Calculated properties

| compound | functional | remark | migration energy of the Co–vacancy pair on Ru sites along [1-210] [eV] | migration energy of the Co–vacancy pair on Ru sites along [10-1-4] [eV] |
|---|---|---|---|---|
| Co diffusion along the [1-210] symmetric tilt boundary with a (20-21) boundary plane in hcp Ru | DFT (PBEsol) | the same calculation in r2SCAN missed its lab check | 1.57 | 2.63 |